Calculated properties

When TaPaO₅ [C2/c] is calculated with r2SCAN with independent particles and HSE06's gap, where absorption reaches 1 per μm (remark: 0.34 eV above the gap), the absorption onset (α = 1 μm⁻¹) is 4.77 eV.
We ran r2SCAN with independent particles and HSE06's gap, where absorption reaches 1 per μm on GaInAg₂S₄ [I4̄] (gap: HSE06, wavelength: 248, thickness: 500) and found that its absorption onset (α = 1 μm⁻¹) is 1.97 eV.